DFT results

HSE06 + spin-orbit coupling predicts that In0.375Ga0.625P/In0.5Al0.5P on GaP0.75Sb0.25(001) has an electron barrier from the first layer into the second of -0.080 eV, a hole barrier from the first layer into the second of 0.240 eV, a calculated first layer's gap of 2.057 eV and a calculated second layer's gap of 2.217 eV. a dielectric-dependent hybrid + spin-orbit coupling gives the Ba0.5Sr0.5ZrO3/YLuO3 interface, pseudomorphic on YLuO3(001) (remark: this method failed a lab check: barrier for electrons) an electron barrier from the first layer into the second of 1.741 eV.